Computed values

At the r²SCAN level, cheremnykhite (V2Zn3Pb3TeO14) shows a K0 of 64 GPa.
According to r²SCAN, AlFeHf (Amm2) has a K0 of 135 GPa.
According to r2SCAN+U+rVV10, Mo2MgO4 (Fd-3m) has a K0 of 161 GPa.
According to r2SCAN+U, V2ScO6 (Pnc2) has a K0 of 170 GPa.
At the r2SCAN+rVV10 level, ZnHg3S4 (P-43m) shows a K0 of 66 GPa.
According to r2SCAN+U, Rb2Mn(HPO4)(H2PO4)F2 (P21) has a K0 of 30 GPa.
According to r²SCAN, BeYKF6 (P21/m) has a K0 of 53 GPa.
According to r2SCAN+U, monoclinic copper(II) oxide has a K0 of 112 GPa.